Calculations on CaPbO3 (R3c) with HSE06 yield a calculated direct band gap of 1.86 eV, a calculated SOC-corrected band gap of 1.85 eV, a crystal density of 7.00 g/cm3 and an E_compound − E_competing phases of 31 meV/atom.
With HSE06, we obtain for Ca3Al2P4 (C2/c) a calculated direct band gap of 1.92 eV.
Calculations on NdCu3Se2S (Pnma) with HSE06+D3 (remark: 4f levels left out) yield a calculated direct band gap of 1.64 eV.
With HSE06, we obtain for Ga8Se9 (P3m1) a calculated direct band gap of 1.58 eV and a calculated SOC-corrected band gap of 1.50 eV.
Calculations on Na2Ti4O9 (P-3c1) with HSE06 yield a calculated direct band gap of 4.80 eV.
With r2SCANh, we obtain for Li9In2N5 (P-1) a calculated direct band gap of 2.32 eV, a crystal density of 3.71 g/cm3 and an E_compound − E_competing phases of 54 meV/atom.
With HSE06, we obtain for CuAl5Te4S4 (P1) a calculated direct band gap of 2.84 eV and a calculated SOC-corrected band gap of 2.70 eV.
Calculations on MgBr2 (P-31m) with HSE06 yield a calculated direct band gap of 4.16 eV. Measurements on MgBr2 (P-3m1) find a band gap of 8.2 eV.
Calculations on InSnS2Cl (Pnma) with HSE06 yield a calculated direct band gap of 2.72 eV and a calculated SOC-corrected band gap of 2.47 eV.
Calculations on Cd4Ta2O9 (P-3c1) with HSE06 yield a calculated direct band gap of 3.53 eV and a calculated SOC-corrected band gap of 3.51 eV.
With HSE06, we obtain for Sr2CuGa2As3 (P-6m2) a calculated direct band gap of 0.28 eV.
Calculations on KCu2PS4 (I-42m) with HSE06+D3 yield a calculated direct band gap of 2.36 eV, a crystal density of 3.56 g/cm3 and an E_compound − E_competing phases of 39 meV/atom.
With HSE06, we obtain for Ca3In2P4 (Pnnm) a calculated direct band gap of 1.48 eV and a calculated SOC-corrected band gap of 1.47 eV.
Calculations on LiVMoS4 (Pmma) with HSE06 yield a calculated direct band gap of 1.63 eV, a crystal density of 4.09 g/cm3 and an E_compound − E_competing phases of 95 meV/atom.
With HSE06, we obtain for Sn2GeO6 (Pbcn) a calculated direct band gap of 3.49 eV, a calculated SOC-corrected band gap of 3.48 eV, a crystal density of 6.91 g/cm3 and an E_compound − E_competing phases of 36 meV/atom.
Calculations on PbTiO4 (P2/c) with HSE06 yield a calculated direct band gap of 3.34 eV.